Calculated properties

Calculations on interstitial P in TiSi (space group Pnma) (another low site, P next to 4 Ti and 2 Si, 1.85 Å from the nearest ideal Ti site) with r2SCAN yield a q_Bader(P) of -1.87 e and a phosphorus atomic volume V from Bader partitioning of 17.5 Å3.